Calculated properties

Task: estimate the optB86b-vdW on r2SCAN geometries result for the Sb_Ti defect in TiSi (space group Pnma) (remark: not checked against measurements).
Answer: solution energy (against bulk Sb and bulk Ti) 4.92 eV

Task: estimate the r²SCAN result for the Ca_Si defect in MoSi2 (space group I4/mmm) (remark: not checked against measurements; may not be converged with the cell's size).
Answer: solution energy (against bulk Ca and bulk Si) 3.63 eV

Q: What does PBEsol on r2SCAN geometries give for an excess Ag atom in non-crystalline Ni50Ta50 (relaxed from the largest voids, mean over sites) (remark: not checked against measurements; a learned potential made the glass)?
A: The solution energy (against bulk Ag) is 1.44 eV and the solution energy at the easiest hop's saddle (against bulk Ag) is 3.35 eV.

Task: estimate the optB86b-vdW on r2SCAN geometries result for the Y_V defect in V2N (space group P-31m) (rich limits set by the pure elements or spontaneous vacancies, ignoring other compounds) (remark: not checked against measurements).
Answer: solution energy (V-rich, Y from bulk Y) 2.13 eV and solution energy (N-rich, Y from bulk Y) 0.48 eV

Q: What does r²SCAN give for the Os_Si defect in NiSi2 (space group Fm-3m) (remark: not checked against measurements)?
A: The solution energy (against bulk Os and bulk Si) is 0.34 eV.

Q: What does PBEsol on r2SCAN geometries give for an interstitial In atom in densified a-SiO2 (charge +1, Fermi level at mid-gap, mean over cells' lowest sites) (remark: not checked against measurements; the glass is a bond-switching model)?
A: The solution energy (against bulk In) is 0.65 eV and the solution energy (against a free In atom) is -2.08 eV.

Task: estimate the PBEsol on r2SCAN geometries result for the Y_W defect in WC (space group P-6m2) (remark: not checked against measurements; may not be converged with the cell's size).
Answer: solution energy (against bulk Y and bulk W) 3.98 eV

Task: estimate the DD-PBE0 on r2SCAN geometries result for an excess La atom in non-crystalline HfO2 (charge +3, Fermi level at mid-gap, mean over cells' lowest sites) (remark: not checked against measurements; a learned potential made the glass).
Answer: solution energy (against a free La atom) -8.58 eV

Task: estimate the r²SCAN result for the Fe_Ti defect in TiB2 (space group P6/mmm) (remark: not checked against measurements; may not be converged with the cell's size).
Answer: solution energy (against bulk Fe and bulk Ti) 3.74 eV

Q: What does optB86b-vdW on r2SCAN geometries give for the Ag_i defect in MoP (space group P-6m2) (remark: not checked against measurements)?
A: The solution energy (against bulk Ag) is 7.26 eV.

Task: estimate the r²SCAN result for an excess Pt atom in non-crystalline Ru70Ta30 (relaxed from the largest voids, mean over sites) (remark: not checked against measurements; a learned potential made the glass).
Answer: solution energy (against bulk Pt) -0.50 eV and solution energy at the easiest hop's saddle (against bulk Pt) 1.42 eV